## bixbyite In2O3, point defect Ni_In, charge -1, spin 1, on the In site with 6 O at a mean 2.18 Å, about S6 symmetry, nucleus: In with 6 O at 2.11 to 2.25 Å, 3.81 Å from the atom with the most spin, mean of 6 alike
PBEsol on HSE06 geometries results
¹¹⁵In nuclear quadrupole coupling constant: 128 MHz
spin-up minus spin-down electron count in the atom's Voronoi cell: 0.003 electrons

## InGaZnO4 [P2/m], Al_Ga-v_Ga associate, Ga and Zn ordered in rows, charge -2, spin 1/2, about Cs symmetry, nucleus: In with 6 O at 2.16 to 2.24 Å, 3.08 Å from the atom with the most spin
DFT-HSE06 results
¹¹⁵In nuclear quadrupole coupling constant: 197 MHz
asymmetry of the EFG tensor: 0.52
spin-up minus spin-down electron count in the atom's Voronoi cell: -0.002 electrons
local s-channel spin population (PAW-sphere projection): -0.001 electrons
spin-up minus spin-down p occupation in the atom's PAW sphere: -0.002 electrons